| formula | space group | system | functional | remark | result |
|---|---|---|---|---|---|
| (101) face of α-cristobalite (SiO$_2$) bearing 4.9 silicon–hydrogen bonds per square nanometer | - | reaction Si-H* + Ru(tmm)(CO)3 → Si-Ru(CO)3(tmm·H)* (Ru(tmm)(CO)3 = tricarbonyl(trimethylenemethane)ruthenium), 1.63 nm² slab cell, gas phase at 10 Pa | transition-state theory on optB88-vdW//r2SCAN+rVV10 | r2SCAN+rVV10 missed its lab check on sticking probabilities; with estimated vibrations | log k (base 10, k in s⁻¹) for the surface reaction from the adsorbed state at 250 °C -10.3 |
| amorphous Al$_2$O$_3$ with 7.2 OH per 100 Å² of surface | - | reaction O-H* + Mo(NtBu)2(NMe2)2 → O-Mo(NtBu)2(NMe2)* + HNMe2 (Mo(NtBu)2(NMe2)2 = bis(tert-butylimido)bis(dimethylamido)molybdenum) at a full inhibitor layer of acetylacetone (enol) (bound by Hacac + OH* → C5H7O2* + H2O; 3.6 per nm²), 1.11 nm² supercell | optB88-vdW//r2SCAN+rVV10 | not checked against measurements; a surface atom is drawn up, over an unknown barrier; an unconfirmed saddle; one patch of a glass that a learned potential made; the slab has a lower form | apparent activation energy relative to the separated reactants 0.37 eV; TS energy on the inhibited surface relative to that on the uninhibited surface, each at its best site 1.65 eV |
| polarite (BiPbPd$_2$) | - | at the r2SCAN equilibrium geometry, lattice constants ordered b < a < c | r2SCAN + spin-orbit coupling + Boltzmann transport with a constant relaxation time | the same calculation in r2SCAN missed its lab check on Hall coefficients for a constant mean free path; a component's sign depends on the scattering that is assumed | low-field Hall coefficient R$_0$ for H ∥ a at T = 295 K -3.95 ×10⁻¹⁰ m³/C; ordinary Hall coefficient for B ∥ b and ω$_{cτ}$ ≪ 1 at 295 K (R$_H$ < 0 for electrons) 2.02 ×10⁻¹⁰ m³/C; low-field ordinary Hall coeff. (295 K, B ∥ c, n-type negative) -1.02 ×10⁻¹⁰ m³/C; direction-averaged ordinary low-field Hall coefficient R$_H$ at 295 K (negative for electrons) -0.984 ×10⁻¹⁰ m³/C |
| gas-phase reaction TiCl3(OSiMe3) → TiCl3 + OSiMe3 | - | - | ωB97M-V//PBE0-D3(BJ) | not checked against measurements; unsure, as CCSD(T) disagrees | BDE at 298 K 445.8 kJ mol⁻¹; reaction free energy at 298 K and 1 bar 397 kJ mol⁻¹; reaction free energy at 500 K and 1 bar 361 kJ mol⁻¹; reaction free energy at 700 K and 1 bar 326 kJ mol⁻¹ |
| bromellite (BeO) | - | $\mathrm{N_{O}}$ center | HSE | not checked against measurements | lower end of the stable charge-state range -1 e |
| gaseous 4-CF3C6H4NH2 | - | name: 4-(trifluoromethyl)aniline | ωB97M-V//ωB97X-D3(BJ) | - | weight of C-centered 2p orbitals in the vertical-ionization hole orbital 66 %; weight of N-centered 2p orbitals in the vertical-ionization hole orbital 29 %; r$_{rms}$ (ionized orbital, vertical ionization) 2.1 Å |
| gas-phase reaction SiCl2I2 → SiCl2I + I | - | - | a collision-limit estimate on r2SCAN-D4//PBE0-D3(BJ) with Lindemann falloff | not checked against measurements | lg(k$_{upper}$ / s⁻¹) at 300 °C, 100 Pa of N$_2$ -9.4 |
| Ne–La pair (neutral atoms, isolated) | - | lowest state found, φ defined by V(r) = (Z_1Z_2e²/4πε_0r)φ(r) | scalar-relativistic r2SCAN | not checked against measurements | screening function at an interatomic distance of 0.2 Å 0.241; screening function at an interatomic distance of 0.25 Å 0.185; screening function at an interatomic distance of 0.3 Å 0.148; screening function at an interatomic distance of 0.35 Å 0.119; screening function at an interatomic distance of 0.4 Å 0.0961; screening function at an interatomic distance of 0.45 Å 0.0779 |
| bare W(110) | - | etch step SF6(g) → 3 F (each on 1 W) + SF3 (near the surface, with no covalent bond to it), where the SF3 is held as a cation (SF6 breaking its S-F bond), 1.13 nm² cell | r2SCAN+rVV10 | - | Bader charge of the reacting W atom at the transition state 0.07 e; Bader charge of the reacting S atom at the transition state 3.67 e; Bader charge of the reacting F atom at the transition state -0.65 e |
| GaInZnO$_4$ | R3m | $\mathrm{Be_{In}}$ center, orientationally averaged, ordered supercell, defect charge -1, Be displaced from the lattice site after relaxation, defect density 1e20 cm^-3, excluding scattering by free carriers | HSE06 (partly with r2SCAN force constants) + T-matrix and Boltzmann transport | the same calculation in r2SCAN missed its lab check on dopants that give free carriers; the defect's scattering is probably a little low; the real, disordered material conducts heat much less well | LTC at room temperature with the defect modelled solely by changes in interatomic force constants 20.3 W m⁻¹ K⁻¹ |
| Si$_3$N$_4$ | - | Si knock-on, β-Si$_3$N$_4$ crystal structure, CN = 4 (N), 182-atom box at 0 K, [-0.23 -0.31 0.54 1] recoil, 41° from a direct hit on a bonded neighbour, N atom 3.8 Å downrange at a lateral offset of 0.8 Å, single run with E$_{PKA}$ = 56.3 eV | PBEsol on r2SCAN geometries | not checked against measurements | highest potential energy of any trajectory frame, referenced to the ideal crystal 38.95 eV |
| gaseous IrMeCl | - | name: chloro(methyl)iridium | binary-encounter-Bethe (BEB) theory on Hartree-Fock orbitals with an ωB97M-V threshold | not checked against measurements; its ionization threshold is unsure; Hartree-Fock's electronic state may differ from DFT's; a ground state's spin is unsure | total cross section for ionization by electron impact at 10 eV 0.0904 Å²; total cross section for ionization by electron impact at 12 eV 0.584 Å²; total cross section for ionization by electron impact at 15 eV 2.03 Å²; total cross section for ionization by electron impact at 20 eV 4.82 Å²; total cross section for ionization by electron impact at 30 eV 8.52 Å²; total cross section for ionization by electron impact at 50 eV 11.5 Å² |